When the (100) facet of Co3PtPd2 intermetallic (No. 12) (21.9 Å thick) is calculated with r²SCAN, the electronic density of states near the Fermi level (within about 0.2 eV) is 0.883 states/eV per atom, the spin polarization P close to the Fermi level is -70.50 % and the largest local spin magnetic moment μ_spin is 2.201 Bohr magnetons. We ran r²SCAN on Ti4SiC2S (P-6m2) and found that its electronic density of states near the Fermi level (within about 0.2 eV) is 0.363 states/eV per atom. When substitutional Pb on the Sn site (6-fold site) in Sn3As2Se6 (No. 147) (1-in-9 replacement) is calculated with HSE06, the calculated width of the largest electronic gap close to EF is 0.468 eV and the calculated energy gap between occupied and unoccupied states is 0.468 eV. We ran r²SCAN on Pd4Mg3Al (Im-3m) and found that its average volume per atom is 15.2 Å³/atom. When the (110) facet of Mg4La2AuAg intermetallic (No. 38) (9.9 Å thick) is calculated with WC (remark: doubtful: it includes the strain energy of another functional's geometry), the surface energy per unit area is 1.31 J m⁻². When the (010) facet of iron titanium silicide (FeTi2Si2) (No. 12) (5.6 Å thick) is calculated with r²SCAN+rVV10, the magnetic moment per atom is 0.46 Bohr magnetons per atom. When Pb6SSeTe4 (No. 1) is calculated with HSE06, the calculated width of the largest electronic gap close to EF is 0.831 eV and the calculated energy gap between occupied and unoccupied states is 0.831 eV. When a neutral Br interstitial in CsMgBr3 (P63/mmc) (30-atom cell, from the pure elements) is calculated with PBEsol, the E_form is 1.18 eV. We ran r²SCAN+D3(BJ) on a neutral Al vacancy (site 7 of 7) in InAl7P2As6 (R3m) (48-atom cell) and found that its calculated width of the largest electronic gap close to EF is 1.168 eV and its calculated energy gap between occupied and unoccupied states is 0.000 eV. We ran PBEsol on Y2CoAuC (Cmmm) and found that its average volume per atom is 17.6 Å³/atom. We ran r²SCAN+D3(BJ)-ATM on substitutional Se on the Cl site (site 2 of 3) in rubidium chloride (RbCl3) (No. 2) (1-in-18 replacement) and found that its total magnetization of the cell is 1 Bohr magnetons and its largest local spin magnetic moment μ_spin is 0.453 Bohr magnetons. We ran HSEsol on a film with its surfaces parallel to the (001) planes of Sc6Ag5Sn intermetallic (slab thickness ca. 7 Å, Miller indices {110} in the underlying cubic lattice, Cu substitution at the outermost Ag positions) and found that its calculated electronic band gap is 0.00 eV.